Computed values

| compound | space group | system | method | IP [eV] |
|---|---|---|---|---|
| Sr6GaN5 | P63/mcm | (10-11) surface, ending in half a plane of GaN over Sr, from the bulk band edges | HSE | 2.94 |
| K₄P₂S₆·4H₂O | P2₁/c, No. 14 | (001) surface plane, terminated by O (out of SO) over S (out of SO) and 2 H, from the bulk band edges | HSE | 5.57 |
| LaCuW₂O₈ | P1̄, No. 2 | (101̄) surface plane, terminated by O over O, from the bulk band edges | r²SCAN | 5.51 |
| SrCaMo2O8 | I-4m2 | (110) surface, ending in 2 O over CaMo, from the bulk band edges | HSE | 9.19 |
| Sr₃Ti₂O₅F₄ | I4/mmm, No. 139 | (001) surface plane, terminated by TiO₂ over SrO, from the bulk band edges | HSE | 6.49 |
| Co₃(BO₃)₂ kotoite | - | (011) surface plane, terminated by O over CoO, from the bulk band edges | HSE | 6.67 |
| SrZrGe2O7 | C2 | (100) surface, ending in GeO over O, from the bulk band edges | HSE | 8.91 |
| Cu3VTe3S | R3m | (02-21) surface, ending in V over TeS, from the bulk band edges | r²SCAN | 4.20 |
| ZnIn₂SnAs₄ | I4̄2m, No. 121 | (001) surface plane, terminated by a half layer of In over 2 As, from the bulk band edges | r2SCAN+rVV10 | 4.61 |
| beta-CaB₄O₇ | - | (010) surface plane, terminated by 2 O over CaB₂, from the bulk band edges | r²SCAN | 7.38 |
| Ba₂TaO₃N | Cmcm, No. 63 | (100) surface plane, terminated by BaO over TaON, from the bulk band edges | r²SCAN | 2.29 |
| chalcopyrite AgInS2 | I-42d | (101) surface, ending in S over In, from the bulk band edges | HSE | 6.43 |
| CaTiO₃ | Cmcm, No. 63 | (010) surface plane, terminated by O over Ti₂O₂, from the bulk band edges | HSE | 7.36 |
| AgInGa₄Te₈ | C2, No. 5 | (001) surface plane, terminated by a half layer of Te over Te and AgGa, from the bulk band edges | HSE | 6.00 |
| ordered Mg₀.₂₅Zn₀.₇₅Se | I4̄2m, No. 121 | (110) surface plane, terminated by Zn₂Se₂ over MgZnSe₂, from the bulk band edges | HSE | 6.59 |
| Rb₂PbCr₂O₈ | R3̄m, No. 166 | (112̄0) surface plane, terminated by 2 O over Rb₂PbCr₂O₄, from the bulk band edges | HSE | 7.68 |